WO(OH)Cl2* → WO2Cl2* + H* on the Si-terminated tetragonal WSi2(112) surface by harmonic transition-state theory on rev-vdW-DF2 (remark: this method missed its lab check on barriers; the surface itself rearranges) -> base-10 logarithm of the forward reaction rate constant in s⁻¹ at 200 °C 7.0, base-10 logarithm of the forward reaction rate constant in s⁻¹ at 300 °C 8.1, base-10 logarithm of the forward reaction rate constant in s⁻¹ at 400 °C 8.9
the reaction IrO* → Ir* + O* on Ir(111) precovered with 7.8 O per nm², 1.03 nm² cell by harmonic transition-state theory on optB88-vdW//rev-vdW-DF2 (remark: the same calculation in rev-vdW-DF2 missed its lab check on clean surfaces' barriers; may be too fast, as any rise to the separated fragments isn't counted) -> base-10 logarithm of the forward reaction rate constant in s⁻¹ at 200 °C -13.2, base-10 logarithm of the forward reaction rate constant in s⁻¹ at 300 °C -8.7, base-10 logarithm of the forward reaction rate constant in s⁻¹ at 400 °C -5.6